{"compound": "(100) W2RuNi surface", "space_group": "I4/mmm, No. 139", "system": "7.6 Å slab", "method": "hybrid DFT (HSE06)", "remark": "doubtful: it includes the strain energy of another functional's geometry", "surface energy σ [J/m2]": 3.48}
{"compound": "(10-10) Zn2Al7 surface", "space_group": "P-31m, No. 162", "system": "8.5 Å slab", "method": "DFT (r2SCAN)", "surface energy σ [J/m2]": 0.94}
{"compound": "HfRhAs", "space_group": "Pnma", "system": "(001) surface, 11.3 Å film", "method": "AM05", "remark": "doubtful: it includes the strain energy of another functional's geometry", "surface energy σ [J/m2]": 2.35}
{"compound": "(110) Nb3IrPt2 surface", "space_group": "P4/mmm, No. 123", "system": "6.0 Å slab", "method": "DFT (PBEsol)", "surface energy σ [J/m2]": 2.76}
{"compound": "(10-10) Zr6CuAs2 surface", "space_group": "P-62m, No. 189", "system": "6.4 Å slab", "method": "r2SCAN+SOC", "remark": "doubtful: it includes the strain energy of another functional's geometry", "surface energy σ [J/m2]": 1.77}
{"compound": "(11-20) Ba2NH surface", "space_group": "P-3m1, No. 164", "system": "9.6 Å slab", "method": "MS1", "surface energy σ [J/m2]": 0.53}
{"compound": "(010) In2GaP2As surface", "space_group": "Cm, No. 8", "system": "6.1 Å slab", "method": "SCAN+rVV10", "remark": "doubtful: it includes the strain energy of another functional's geometry", "surface energy σ [J/m2]": 0.82}
{"compound": "Au5Ag2", "space_group": "C2/c", "system": "(001) surface, 3.7 Å film", "method": "hybrid DFT (HSE06)", "remark": "doubtful: it includes the strain energy of another functional's geometry", "surface energy σ [J/m2]": 0.97}
{"compound": "(11-20) CsLuTe2 surface", "space_group": "R-3m, No. 166", "system": "6.6 Å slab", "method": "PET-OMAD-S (machine-learned potential)", "surface energy σ [J/m2]": 0.36}
{"compound": "(110) NiAu4Zn3 surface", "space_group": "P4/mmm, No. 123", "system": "8.8 Å slab", "method": "DFT (PBEsol)", "surface energy σ [J/m2]": 1.06}
{"compound": "InGaNSb", "space_group": "Pmn21", "system": "(100) surface, 5.7 Å film", "method": "MACE-MPA-0 (machine-learned potential)", "surface energy σ [J/m2]": 0.38}
{"compound": "(001) Mo3Pt2N surface", "space_group": "P4_132, No. 213", "system": "3.4 Å slab", "method": "DFT (PBEsol)", "surface energy σ [J/m2]": 2.99}
{"compound": "(001) ZrMoGe surface", "space_group": "Pnma, No. 62", "system": "4.1 Å slab", "method": "hybrid DFT (HSE06)", "remark": "doubtful: it includes the strain energy of another functional's geometry", "surface energy σ [J/m2]": 2.48}
{"compound": "(11-20) Sc2NS surface", "space_group": "P6_3/mmc, No. 194", "system": "8.3 Å slab", "method": "r2SCAN+D3(BJ)", "surface energy σ [J/m2]": 1.99}
{"compound": "(10-11) TaZn3 surface", "space_group": "P6_3/mmc, No. 194", "system": "9.4 Å slab", "method": "BEEF-vdW", "remark": "doubtful: it includes the strain energy of another functional's geometry", "surface energy σ [J/m2]": 2.02}
{"compound": "(001) La5P4S surface", "space_group": "I4/mmm, No. 139", "system": "14.9 Å slab", "method": "DFT (PBEsol)", "surface energy σ [J/m2]": 0.73}
{"compound": "(001) RhPt3In surface", "space_group": "Cmcm, No. 63", "system": "3.9 Å slab", "method": "DFT (PBEsol)", "surface energy σ [J/m2]": 1.95}
{"compound": "CsNaTe", "space_group": "P4/nmm", "system": "(100) surface, 10.5 Å film", "method": "PET-OMat-S (machine-learned potential)", "surface energy σ [J/m2]": 0.23}
{"compound": "(100) Cd3Zn2S5 surface", "space_group": "C2, No. 5", "system": "8.9 Å slab", "method": "DFT (PBEsol)", "surface energy σ [J/m2]": 0.87}
{"compound": "(100) La2PdZn surface", "space_group": "P2_1/m, No. 11", "system": "11.1 Å slab", "method": "r2SCAN+SOC", "remark": "doubtful: it includes the strain energy of another functional's geometry", "surface energy σ [J/m2]": 0.68}
{"compound": "(110) L10 CoNi surface", "system": "6.9 Å slab", "method": "DFT (PBEsol)", "surface energy σ [J/m2]": 2.80}
{"compound": "RbMoTeO6", "space_group": "P312", "system": "(11-20) surface, 5.3 Å film", "method": "TM", "remark": "doubtful: it includes the strain energy of another functional's geometry", "surface energy σ [J/m2]": 0.39}
{"compound": "(100) Li2SrAsH surface", "space_group": "Cmcm, No. 63", "system": "4.2 Å slab", "method": "hybrid DFT (HSE06)", "surface energy σ [J/m2]": 0.67}
{"compound": "(110) MgVCo2 surface", "space_group": "P4/mmm, No. 123", "system": "8.1 Å slab", "method": "DFT (PBEsol)", "surface energy σ [J/m2]": 2.02}